Relaxed structures from a DFT study of these cases:
- N on O's site with added H near the interface of amorphous HfO2 on amorphous In3GaZn2O8
- N on O's site near the interface of amorphous HfO2 on amorphous In3GaZn2O8

They can include metastable forms and reference structures, such as a clean host or a free molecule. Learned potentials proposed many of the starting structures, and made any amorphous part.

A periodic cell (Ga10HHf40In30NO159Zn20, charge +5, net moment 1 μB), relaxed in HSE06:
261
Lattice="11 0 0 0 11 0 0 0 26.6804" pbc="T T T"
O 4.306 5.808 0.34
In 1.713 9.292 0.3
O 5.071 0.029 0.526
O 3.474 8.319 0.734
Ga 0.829 4.111 0.757
O 10.503 5.421 0.896
In 9.648 1.847 0.976
Zn 5.072 1.906 1.083
O 0.399 7.823 1.134
O 7.005 5.337 1.429
Zn 6.908 7.437 1.432
O 7.444 9.676 1.47
O 8.864 7.378 1.585
In 9.633 9.42 1.817
O 0.58 2.629 1.897
O 0.72 10.245 1.938
In 1.888 0.987 1.998
O 1.932 5.074 2
In 4.847 9.547 1.992
In 3.67 6.538 2.144
Zn 7.229 0.427 2.277
In 8.885 5.295 2.322
O 3.56 2.2 2.394
Ga 0.741 6.49 2.403
O 9.246 0.43 2.49
O 6.417 2.289 2.525
Zn 5.936 4.143 2.458
O 9.161 3.24 2.762
O 5.387 7.651 2.77
O 3.138 10.455 2.96
Zn 3.024 3.828 3.298
O 2.125 7.367 3.292
O 4.607 5.051 3.474
O 5.814 10.724 3.549
O 10.517 5.935 3.653
In 1.58 9.27 3.728
Zn 4.301 0.926 3.774
Zn 7.783 2.42 3.937
O 10.302 9.127 3.91
In 10.986 3.462 3.962
O 7.92 5.656 4.226
O 0.693 1.369 4.258
In 10.006 0.166 4.516
In 5.818 6.591 4.643
In 9.27 7.406 4.655
O 1.857 3.927 4.833
O 7.314 8.101 4.91
O 8.066 0.687 4.954
In 6.696 9.958 5.308
O 3.564 1.496 5.418
O 7.105 3.092 5.649
O 9.816 3.689 5.657
O 3.901 6.907 5.716
Ga 8.121 4.666 5.815
O 1.941 9.241 5.782
In 1.591 1.438 6.164
In 2.642 5.284 6.19
O 6.338 5.486 6.328
O 4.785 9.816 6.298
O 10.788 0.115 6.515
O 9.976 7.952 6.527
Ga 3.484 8.5 6.492
Zn 5.52 3.592 6.72
Ga 4.322 0.541 6.782
In 7.669 1.45 6.929
Zn 0.365 9.227 6.902
O 7.471 10.393 7.211
O 3.86 4.191 7.429
O 8.819 5.37 7.432
O 5.622 1.617 7.466
O 1.068 5.487 7.489
In 10.548 3.992 7.656
O 2.814 0.567 7.823
O 0.879 2.349 7.937
Ga 9.228 7.099 7.911
O 9.094 2.285 8.126
Zn 6.612 6.023 8.117
O 3.149 8.22 8.332
In 10.418 0.592 8.539
O 7.623 7.625 8.726
O 6.483 4.079 8.78
O 0.63 9.737 8.836
Zn 1.353 6.447 9.086
In 7.109 9.801 9.116
Zn 2.222 2.131 9.347
O 10.425 6.995 9.308
In 2.71 10.079 9.259
In 4.504 4.463 9.381
Zn 5.417 1.305 9.459
O 9.19 9.991 9.712
O 4.902 10.37 9.717
O 7.29 1.044 9.774
In 8.075 3.283 9.773
O 10.046 4.246 9.815
O 5.454 6.422 9.847
O 4.107 2.558 10.048
O 2.908 5.531 10.229
Ga 10.648 8.76 10.206
In 3.733 7.491 10.251
O 10.531 1.181 10.508
O 1.513 7.743 10.626
O 2.389 0.461 10.73
In 7.222 7.157 10.837
Ga 9.83 5.847 10.862
O 1.719 3.004 11.149
In 8.648 0.492 11.236
O 6.703 9.132 11.171
O 8.016 5.276 11.32
O 9.277 7.629 11.34
In 10.691 3.014 11.578
Ga 5.153 10.083 11.649
O 8.574 2.633 11.737
Zn 0.81 0.305 11.818
O 3.729 8.821 11.83
In 3.491 1.832 11.978
O 0.107 9.514 11.978
In 2.236 4.782 12.053
O 0.015 5.171 12.171
O 5.417 0.912 12.296
In 1.61 8.157 12.702
N 5.713 6.735 12.836
Zn 8.005 4.044 12.951
O 10.879 1.49 13.143
O 3.822 3.621 13.071
O 5.525 5.661 13.141
In 9.374 8.731 13.089
O 8.489 10.615 13.056
H 5.599 3.368 13.418
O 2.393 6.3 13.532
O 2.542 0.85 13.607
O 5.22 10.024 13.755
O 6.421 3.193 13.931
O 10.837 7.451 13.874
O 1.258 3.767 14.029
O 7.798 7.751 14.026
Zn 6.097 8.44 14.238
Hf 6.12 0.803 14.33
Hf 0.091 5.539 14.336
Zn 3.333 10.239 14.335
Zn 9.53 0.626 14.434
O 9.256 4.533 14.351
Ga 2.982 3.833 14.717
O 2.249 8.671 14.71
Hf 1.011 1.589 14.813
O 7.838 0.589 15.316
O 0.221 10.744 15.338
Zn 8.413 6.727 15.466
Hf 3.083 6.945 15.498
O 4.941 1.961 15.613
O 4.114 4.994 15.581
O 10.312 2.28 15.694
O 4.917 7.856 15.673
O 1.496 5.718 15.961
O 2.346 2.677 16.1
Hf 5.837 3.89 16.06
O 7.05 5.43 16.127
O 10.024 5.908 16.205
O 5.764 10.63 16.21
O 2.787 10.813 16.224
Hf 9.247 3.836 16.365
O 7.483 2.786 16.47
Hf 1.163 9.603 16.701
Hf 4.271 0.72 17.111
O 7.575 7.77 17.073
Hf 7.769 0.907 17.327
O 2.364 7.826 17.28
Hf 5.78 8.811 17.257
O 10.664 8.223 17.406
O 10.972 4.064 17.646
Hf 0.527 6.358 17.685
O 9.353 10.619 17.69
Hf 1.827 3.345 17.928
O 5.631 4.292 18.099
O 8.511 4.645 18.164
Hf 7.027 5.961 18.173
O 9.183 2.02 18.311
O 5.981 1.221 18.405
Hf 8.938 8.744 18.43
O 4.374 9.947 18.413
O 1.179 10.621 18.435
O 3.421 2.033 18.537
O 5.225 7.309 18.462
O 7.115 9.876 18.561
O 2.078 5.14 18.737
O 0.905 2.044 19.112
Hf 10.407 0.527 19.262
Hf 9.89 3.664 19.496
O 10.587 5.902 19.505
O 8.168 7.102 19.481
Hf 3.515 8.139 19.474
Hf 5.231 2.893 19.592
O 1.463 7.726 19.786
O 9.935 9.455 20.03
Hf 2.429 0.734 20.089
Hf 5.876 10.632 20.083
O 6.87 2.702 20.521
O 4.505 1.087 20.651
O 9.802 1.934 20.722
O 8.588 4.569 20.702
Hf 1.442 5.778 20.687
O 3.574 6.537 20.655
O 2.669 9.77 20.715
O 4.982 9.018 20.864
O 0.606 0.194 20.995
O 0.396 3.989 20.996
O 4.342 3.786 21.136
Hf 9.218 6.385 21.164
Hf 0.663 9.088 21.235
O 7.291 10.701 21.383
O 2.282 1.969 21.683
O 0.05 6.998 21.881
Hf 0.271 2.155 22.13
O 8.021 7.677 22.112
Hf 7.48 3.63 22.157
Hf 4.323 5.581 22.334
O 6.348 5.325 22.37
O 2.186 5.654 22.551
Hf 4.13 2.195 22.706
Hf 3.855 9.194 22.652
Hf 8.206 9.589 22.693
O 1.938 8.591 22.814
O 10.215 9.432 22.812
O 4.209 0.093 23.096
O 8.772 5.347 23.061
O 6.176 2.409 23.246
O 8.92 2.647 23.296
O 4.764 7.447 23.262
O 3.998 4.072 23.645
O 0.589 0.713 23.726
O 0.436 3.288 23.815
Hf 7.225 6.666 23.84
Hf 1.316 6.908 23.869
O 7.264 8.713 24.26
O 8.623 10.962 24.254
O 3.203 1.853 24.56
Hf 9.727 4.235 24.579
Hf 7.529 1.727 24.707
Hf 10.509 10.277 24.726
O 3.728 9.253 24.842
O 6.131 0.239 24.937
O 10.898 5.949 24.902
O 5.71 5.848 24.99
O 2.808 6.343 25.021
Hf 4.126 0.158 25.296
Hf 1.167 1.927 25.285
O 0.597 8.537 25.255
O 7.997 3.572 25.44
O 8.394 6.319 25.474
Hf 3.838 4.372 25.632
Hf 4.46 7.444 25.648
Hf 7.287 9.932 26.099
O 10.857 0.59 26.212
O 10.57 3.142 26.195
O 9.293 9.188 26.217
O 2.143 3.553 26.272
Zn 6.737 4.732 26.309
O 5.263 3.21 26.378
Hf 10.012 7.154 26.38
O 2.386 0.341 26.521
O 6.055 8.32 26.539
O 7.95 1.011 26.639

A periodic cell (Ga10HHf40In30NO159Zn20, charge +5, net moment 1 μB), relaxed in HSE06:
261
Lattice="11 0 0 0 11 0 0 0 26.6804" pbc="T T T"
In 1.728 9.271 0.318
O 4.322 5.775 0.355
O 5.088 10.993 0.536
O 3.494 8.294 0.748
Ga 0.835 4.099 0.763
O 10.507 5.404 0.901
In 9.649 1.833 0.989
Zn 5.103 1.876 1.096
O 0.422 7.795 1.137
Zn 6.926 7.422 1.448
O 7.016 5.321 1.459
O 7.442 9.661 1.49
O 8.88 7.373 1.581
In 9.647 9.409 1.836
O 0.597 2.613 1.901
In 1.889 0.96 2.035
O 1.943 5.057 2.009
In 4.863 9.528 2.02
O 0.736 10.212 1.956
In 3.691 6.513 2.158
Zn 7.246 0.389 2.347
In 8.907 5.298 2.341
O 3.581 2.16 2.402
Ga 0.764 6.482 2.42
O 9.259 0.413 2.512
Zn 5.964 4.123 2.506
O 6.431 2.261 2.55
O 9.176 3.231 2.755
O 5.406 7.632 2.787
O 3.153 10.426 2.979
Zn 3.042 3.799 3.277
O 2.154 7.35 3.31
O 4.615 5.033 3.499
O 5.828 10.689 3.602
O 10.541 5.941 3.667
Zn 4.319 0.902 3.793
In 1.603 9.247 3.772
Zn 7.825 2.402 3.946
O 10.326 9.114 3.928
In 0.005 3.433 3.953
O 0.715 1.321 4.244
O 7.956 5.681 4.229
In 10.028 0.137 4.557
In 5.836 6.614 4.666
In 9.309 7.407 4.71
O 1.887 3.835 4.824
O 7.345 8.111 4.948
O 8.098 0.681 4.983
In 6.711 9.957 5.375
O 3.591 1.393 5.455
O 7.159 3.099 5.637
O 9.848 3.699 5.642
Ga 8.162 4.677 5.808
O 3.924 6.897 5.772
O 1.955 9.223 5.827
In 1.634 1.453 6.145
In 2.673 5.238 6.149
O 6.381 5.482 6.308
O 4.815 9.738 6.424
O 10.841 0.151 6.562
O 10.012 8.032 6.565
Ga 3.463 8.462 6.588
Zn 5.553 3.582 6.655
Ga 4.344 0.478 6.855
In 7.72 1.485 6.963
Zn 0.419 9.284 7.001
O 7.516 10.427 7.247
O 3.867 4.078 7.34
O 1.018 5.59 7.3
O 5.655 1.616 7.413
O 8.88 5.422 7.414
In 10.605 4.049 7.637
O 2.821 0.503 7.876
O 0.95 2.406 7.915
Ga 9.315 7.125 7.941
O 9.171 2.36 8.103
Zn 6.687 6.064 8.075
O 2.98 8.174 8.428
In 10.489 0.712 8.568
O 6.539 4.103 8.733
Zn 1.486 6.636 8.834
O 7.72 7.635 8.766
O 0.612 9.772 8.979
In 7.083 9.732 9.099
Zn 2.358 2.134 9.205
In 4.557 4.489 9.292
O 10.575 7.128 9.343
Zn 5.508 1.442 9.409
In 2.775 10.079 9.425
O 5.467 6.479 9.642
O 5.064 10.521 9.608
O 9.083 10.165 9.744
O 7.346 1.354 9.825
In 8.161 3.399 9.789
O 10.143 4.335 9.809
O 2.863 5.525 9.785
O 4.107 2.594 10.009
Ga 10.382 8.885 10.188
In 3.794 7.396 10.4
O 10.53 1.303 10.535
O 2.291 0.659 10.679
Ga 9.845 5.918 10.837
In 7.059 7.084 10.924
O 1.728 7.228 11.126
O 6.65 9.102 11.151
In 8.613 0.683 11.277
O 8.034 5.295 11.254
O 9.185 7.684 11.303
O 1.858 3.229 11.424
O 3.531 9.221 11.362
Ga 5.159 10.173 11.553
In 10.796 3.07 11.722
Zn 0.75 0.304 11.757
O 8.695 2.768 11.815
In 2.164 5.221 11.782
In 3.45 1.912 11.927
O 10.99 9.521 11.923
O 4.352 4.695 12.185
O 10.92 5.231 12.23
O 5.338 0.979 12.331
O 5.121 6.777 12.383
N 5.28 5.438 12.746
In 1.372 8.205 12.843
Zn 7.958 4.165 12.944
In 9.159 8.796 13.07
O 8.296 10.76 13.086
O 10.919 1.389 13.187
H 5.795 3.245 13.276
O 5.212 9.865 13.561
O 2.654 0.998 13.654
O 2.151 6.184 13.732
Zn 5.824 8.016 13.848
O 6.493 3.102 13.928
O 10.666 7.528 13.958
O 7.691 7.727 13.994
O 1.117 3.664 14.132
Hf 6.148 0.573 14.312
Hf 0.025 5.574 14.324
Zn 3.384 10.309 14.276
O 9.219 4.552 14.373
Zn 9.469 0.652 14.531
O 2.359 8.711 14.583
Hf 1.042 1.508 14.876
Ga 2.51 4.161 15.149
O 0.133 10.668 15.331
Zn 8.363 6.707 15.419
O 7.783 0.354 15.48
O 4.11 4.924 15.452
Hf 3.061 6.99 15.462
O 4.993 1.868 15.607
O 4.909 7.72 15.582
O 10.252 2.201 15.711
Hf 5.818 3.811 15.942
O 5.448 10.459 16.013
O 7.059 5.354 16.111
O 1.544 5.574 16.055
O 10.036 5.902 16.221
O 2.585 10.93 16.188
O 2.271 2.675 16.263
O 7.503 2.734 16.449
Hf 9.239 3.814 16.361
Hf 1.041 9.624 16.786
Hf 4.191 0.689 17.06
O 7.553 7.711 17.059
Hf 5.758 8.748 17.133
O 2.227 7.843 17.155
Hf 7.798 0.913 17.404
O 10.598 8.192 17.459
O 10.956 4.015 17.692
Hf 0.491 6.332 17.724
O 9.384 10.595 17.777
O 5.599 4.221 18.04
Hf 1.795 3.301 18.1
Hf 6.994 5.887 18.129
O 8.495 4.601 18.17
O 5.944 1.168 18.354
O 9.186 1.991 18.397
O 5.16 7.285 18.377
O 4.339 9.902 18.36
O 7.072 9.866 18.44
Hf 8.878 8.707 18.453
O 1.143 10.584 18.52
O 3.391 1.961 18.587
O 2.065 5.145 18.781
O 0.87 1.98 19.222
Hf 10.372 0.481 19.374
Hf 9.863 3.637 19.53
O 10.567 5.904 19.518
O 8.107 7.058 19.478
Hf 3.553 8.116 19.499
Hf 5.227 2.851 19.571
O 1.485 7.71 19.775
Hf 5.856 10.585 20.024
Hf 2.429 0.682 20.133
O 9.901 9.381 20.082
O 6.876 2.684 20.495
O 4.527 1.036 20.657
O 8.577 4.565 20.715
Hf 1.437 5.777 20.714
O 3.59 6.511 20.67
O 2.679 9.734 20.75
O 9.78 1.922 20.806
O 4.985 8.973 20.843
O 0.413 3.974 20.983
O 0.598 0.144 21.067
O 4.352 3.751 21.125
Hf 9.194 6.386 21.166
Hf 0.657 9.044 21.259
O 7.311 10.633 21.286
O 2.295 1.937 21.705
O 0.044 6.982 21.886
O 8.002 7.67 22.117
Hf 0.29 2.142 22.163
Hf 7.479 3.603 22.156
Hf 4.333 5.548 22.341
O 6.353 5.295 22.383
O 2.192 5.639 22.568
Hf 4.145 2.162 22.716
Hf 3.86 9.161 22.667
Hf 8.205 9.585 22.685
O 1.942 8.561 22.833
O 10.208 9.399 22.839
O 4.215 0.06 23.107
O 8.774 5.342 23.067
O 6.182 2.381 23.242
O 8.904 2.651 23.329
O 4.78 7.418 23.262
O 4.004 4.04 23.648
O 0.588 0.702 23.751
O 0.436 3.279 23.83
Hf 7.226 6.655 23.852
Hf 1.328 6.885 23.9
O 8.622 10.963 24.243
O 7.267 8.711 24.26
O 3.212 1.826 24.569
Hf 9.716 4.229 24.601
Hf 7.528 1.722 24.732
Hf 10.499 10.262 24.744
O 6.131 0.228 24.948
O 10.905 5.931 24.918
O 3.738 9.222 24.851
O 5.716 5.821 25.002
O 2.82 6.317 25.04
Hf 4.129 0.132 25.311
Hf 1.172 1.906 25.311
O 0.599 8.523 25.27
O 8.002 3.559 25.482
O 8.402 6.303 25.478
Hf 3.855 4.341 25.64
Hf 4.472 7.418 25.671
Hf 7.284 9.922 26.116
O 10.861 0.571 26.233
O 10.578 3.122 26.205
O 9.291 9.181 26.227
O 2.154 3.537 26.281
Zn 6.739 4.722 26.34
O 5.279 3.171 26.376
Hf 10.02 7.145 26.393
O 2.395 0.32 26.535
O 6.078 8.286 26.543
O 7.961 0.988 26.645

A periodic cell (Ga10HHf40In30NO159Zn20, charge +4, net moment 2 μB), relaxed in HSE06:
261
Lattice="11 0 0 0 11 0 0 0 26.6804" pbc="T T T"
O 4.317 5.795 0.327
In 1.711 9.278 0.295
O 5.058 0.026 0.525
O 3.479 8.312 0.72
Ga 0.831 4.102 0.751
O 10.497 5.409 0.893
In 9.648 1.84 0.977
Zn 5.073 1.903 1.084
O 0.401 7.811 1.127
O 7.01 5.335 1.429
Zn 6.909 7.434 1.423
O 7.432 9.674 1.464
O 8.864 7.378 1.58
In 9.627 9.418 1.814
O 0.585 2.62 1.899
O 0.715 10.236 1.931
In 1.889 0.975 1.983
O 1.933 5.079 1.98
In 4.842 9.547 1.99
In 3.666 6.535 2.123
Zn 7.223 0.419 2.292
In 8.887 5.293 2.33
O 3.558 2.191 2.396
Ga 0.741 6.487 2.403
O 9.237 0.425 2.495
O 6.421 2.29 2.522
Zn 5.939 4.144 2.459
O 9.159 3.235 2.77
O 5.381 7.649 2.755
O 3.124 10.444 2.959
Zn 3.021 3.828 3.286
O 2.127 7.371 3.282
O 4.602 5.055 3.462
O 5.798 10.723 3.556
O 10.51 5.954 3.65
In 1.564 9.266 3.739
Zn 4.276 0.914 3.789
O 10.291 9.13 3.91
Zn 7.771 2.426 3.955
In 10.98 3.444 3.975
O 7.915 5.662 4.228
O 0.664 1.36 4.284
In 9.975 0.159 4.537
In 5.797 6.607 4.636
In 9.255 7.411 4.658
O 1.847 3.964 4.8
O 7.297 8.117 4.89
O 8.041 0.697 4.971
In 6.67 9.964 5.33
O 3.518 1.462 5.426
O 7.099 3.103 5.666
O 9.815 3.718 5.662
O 3.881 6.926 5.722
Ga 8.108 4.678 5.828
O 1.896 9.236 5.8
In 1.556 1.381 6.198
In 2.619 5.3 6.179
O 6.321 5.508 6.312
O 4.755 9.798 6.317
O 10.736 0.113 6.545
O 9.933 7.965 6.533
Ga 3.438 8.5 6.529
Zn 5.512 3.606 6.744
Ga 4.287 0.525 6.802
Zn 0.325 9.232 6.944
In 7.635 1.458 6.971
O 7.446 10.398 7.223
O 3.832 4.205 7.412
O 8.795 5.378 7.447
O 5.579 1.623 7.453
O 1.051 5.537 7.478
In 10.558 4.02 7.657
O 2.771 0.517 7.824
O 0.861 2.352 7.941
Ga 9.16 7.12 7.914
O 9.071 2.328 8.134
Zn 6.521 6.08 8.096
O 3.053 8.195 8.364
In 10.372 0.618 8.576
O 6.427 4.096 8.74
O 7.565 7.654 8.722
O 0.574 9.762 8.873
Zn 1.315 6.537 9.062
In 7.067 9.819 9.14
O 10.366 7.055 9.303
In 2.671 10.07 9.313
Zn 2.163 2.145 9.383
In 4.449 4.484 9.372
Zn 5.377 1.338 9.462
O 7.242 1.056 9.725
In 8.085 3.439 9.736
O 4.864 10.395 9.691
O 10.111 4.292 9.79
O 5.385 6.441 9.774
O 9.133 10.045 9.764
O 4.059 2.582 10.048
O 2.846 5.554 10.227
Ga 10.567 8.8 10.25
In 3.688 7.478 10.309
O 10.476 1.231 10.535
O 2.326 0.509 10.716
O 1.391 7.762 10.676
Ga 9.842 5.915 10.834
In 7.132 7.139 10.857
O 8.043 5.301 11.135
In 8.561 0.62 11.241
O 1.68 3.02 11.179
O 6.62 9.106 11.167
O 9.212 7.677 11.384
In 10.648 3.073 11.601
Ga 5.092 10.088 11.632
O 8.525 2.751 11.701
O 3.578 8.93 11.744
Zn 0.77 0.356 11.837
In 3.466 1.838 11.993
O 10.998 9.59 12.039
In 2.23 4.793 12.065
O 10.992 5.216 12.167
O 5.359 0.884 12.286
O 5.764 6.594 12.735
In 1.51 8.186 12.735
Zn 7.904 4.182 12.928
O 3.803 3.619 13.069
In 9.286 8.844 13.113
O 8.221 10.808 13.085
O 10.804 1.514 13.16
N 6.168 5.53 13.268
H 5.729 3.142 13.387
O 2.338 6.317 13.535
O 2.466 0.811 13.572
O 5.202 9.914 13.681
O 6.516 2.938 13.93
O 10.777 7.483 13.884
O 1.235 3.772 14.027
Zn 5.985 8.2 14.04
Hf 6.24 0.621 14.281
O 9.245 4.569 14.322
Hf 0.075 5.565 14.324
O 7.84 8.031 14.255
Zn 3.342 10.233 14.309
Zn 9.469 0.723 14.468
Ga 2.968 3.826 14.71
O 2.233 8.674 14.724
Hf 0.985 1.584 14.81
O 0.194 10.75 15.347
Zn 8.431 6.745 15.448
O 7.877 0.438 15.462
Hf 3.084 6.916 15.474
O 4.989 1.904 15.6
O 4.124 4.958 15.578
O 4.925 7.766 15.631
O 10.279 2.293 15.687
Hf 5.874 3.831 15.951
O 1.5 5.696 15.957
O 2.336 2.656 16.081
O 7.154 5.346 16.129
O 5.679 10.53 16.115
O 10.034 5.909 16.214
O 2.762 10.824 16.201
Hf 9.226 3.868 16.355
O 7.511 2.746 16.485
Hf 1.164 9.595 16.677
Hf 4.291 0.69 17.055
O 7.587 7.702 17.105
Hf 5.805 8.756 17.175
O 2.376 7.803 17.272
Hf 7.817 0.897 17.395
O 10.677 8.206 17.411
O 10.986 4.042 17.637
Hf 0.548 6.344 17.677
O 9.402 10.589 17.745
Hf 1.842 3.322 17.915
O 5.643 4.234 18.036
O 8.532 4.603 18.199
Hf 7.034 5.906 18.154
O 5.986 1.174 18.39
O 9.229 1.988 18.356
O 5.232 7.271 18.421
Hf 8.946 8.708 18.43
O 4.401 9.893 18.381
O 1.212 10.594 18.442
O 3.433 1.999 18.515
O 7.132 9.855 18.503
O 2.099 5.114 18.728
O 0.925 2.024 19.113
Hf 10.444 0.492 19.284
Hf 3.541 8.106 19.428
Hf 5.245 2.864 19.548
Hf 9.935 3.634 19.495
O 10.615 5.879 19.508
O 8.175 7.056 19.489
O 1.486 7.699 19.777
Hf 5.881 10.58 20.033
Hf 2.462 0.698 20.059
O 9.951 9.396 20.051
O 6.89 2.708 20.487
O 4.533 1.048 20.627
O 3.596 6.504 20.632
O 8.658 4.531 20.733
Hf 1.469 5.756 20.674
O 2.701 9.737 20.703
O 9.841 1.907 20.752
O 5.005 8.972 20.844
O 0.646 0.159 21.002
O 0.451 3.961 20.992
O 4.367 3.756 21.113
Hf 9.238 6.368 21.152
Hf 0.689 9.056 21.224
O 7.312 10.661 21.328
O 2.319 1.937 21.662
O 0.071 6.975 21.884
Hf 0.324 2.135 22.12
Hf 7.49 3.613 22.139
O 8.043 7.662 22.11
O 6.366 5.312 22.348
Hf 4.341 5.555 22.307
O 2.21 5.642 22.545
Hf 3.876 9.171 22.624
Hf 4.152 2.17 22.685
Hf 8.225 9.579 22.669
O 1.959 8.571 22.811
O 10.232 9.417 22.813
O 4.229 0.07 23.083
O 8.775 5.339 23.073
O 6.19 2.389 23.234
O 4.781 7.423 23.249
O 8.908 2.642 23.31
O 4.013 4.049 23.627
O 0.611 0.695 23.728
O 0.44 3.269 23.812
Hf 7.232 6.659 23.826
Hf 1.323 6.891 23.856
O 7.272 8.712 24.241
O 8.628 10.955 24.24
O 3.213 1.833 24.545
Hf 9.73 4.218 24.574
Hf 7.535 1.724 24.707
Hf 10.513 10.267 24.717
O 3.741 9.236 24.827
O 6.136 0.231 24.939
O 10.902 5.935 24.898
O 5.717 5.828 24.977
O 2.813 6.326 25.016
O 0.6 8.525 25.248
Hf 4.131 0.14 25.284
Hf 1.175 1.913 25.285
O 8.013 3.559 25.466
O 8.389 6.325 25.475
Hf 3.848 4.359 25.614
Hf 4.468 7.429 25.63
Hf 7.295 9.921 26.086
O 10.858 0.583 26.208
O 10.583 3.13 26.196
O 9.299 9.182 26.214
O 2.155 3.539 26.27
Zn 6.744 4.731 26.307
O 5.27 3.198 26.37
Hf 10.014 7.143 26.375
O 2.388 0.328 26.512
O 6.064 8.307 26.52
O 7.96 0.995 26.634
